AuCu [Pm-3m], (110) surface, 6.5 Å film / rev-vdW-DF2 (remark: doubtful) / vacuum work function 5.28 eV
SrB2C2, (100) film, about 8 Å thick ({110} on the underlying tetragonal axes), with Ga for the outermost B / DFT-HSE06 / vacuum work function 4.09 eV
(0001)-oriented manganese surface [P6₃/mmc], film thickness 9.9 Å / DFT-HSE06 / vacuum work function 5.35 eV; vs lab value: Mn (bcc): work function 4.1 eV
vanadium hafnium niobium carbide VHf₂NbC₄ [C2/m], (010) face, film thickness 7.9 Å / DFT-r2SCAN / vacuum work function 3.56 eV
Co4NiAl5 [P4/mmm], (110) surface, 6.0 Å film / SG4 / vacuum work function 4.80 eV
Hf2AgCu [P4mm], (110) surface, 9.4 Å film / DFT-HSE06 / vacuum work function 4.29 eV
zirconium nitride Zr₂N [P3̄m1], (101̄0) face, film thickness 14.1 Å / DFT (LDA) / vacuum work function 2.52 eV
Pt₂Cu intermetallic, (0001) film, thickness of about 13 Å, with substitution of the outermost Pt by Pd / DFT-HSE06 / vacuum work function 5.24 eV
CaLa intermetallic, (110) film, parent-cubic {100} orientation, with a thickness of about 10 Å / optB88-vdW / vacuum work function 1.89 eV
YScRuAg intermetallic [P4mm], (110) face, film thickness 11.7 Å / DFT-r2SCAN / vacuum work function 3.60 eV
Ag₄Al₅ intermetallic [P1̄], (100) face, film thickness 12.1 Å / DFT-PBEsol / vacuum work function 4.24 eV
Ta₄VMo intermetallic [P4/mmm], (110) face, film thickness 9.0 Å / DFT-r2SCAN / vacuum work function 4.77 eV
magnesium nickel hydride MgNi₂H₃ [Cmce], (110) face, film thickness 6.0 Å / DFT-PBEsol / vacuum work function 4.10 eV
VWGe4 [C2/m], (110) surface, 9.1 Å film / DFT-r2SCAN / vacuum work function 4.92 eV
YZn₄Ga₂ intermetallic [Cmmm], (110) face, film thickness 11.6 Å / MGGAC / vacuum work function 4.57 eV
TiTa₂W₂Mo₄ intermetallic [C2/m], (100) face, film thickness 6.4 Å / vdW-DF / vacuum work function 3.89 eV